Formula	Case	Method	Remark	Y 3d5/2 core-level shift with respect to the substrate line [eV]
surface-fluorinated bixbyite Y₂O₃(111) (3.1 F_br/nm²)	surface Y atom (bonded to 5 O, and to O of the adsorbate; 1.4 Å below the adsorbate-free surface's top heavy atom; one of 3 alike) beside reacted acetic acid (split into C2H3O2 (on Y) and H (on O)), adsorbed at a surface density of 0.52 × 10¹⁴ per cm²	HSE06 ΔSCF on r2SCAN+rVV10 geometries	its lab check passed, but had no case like this; other products may be lower; less sure for a transition metal in a compound	0.52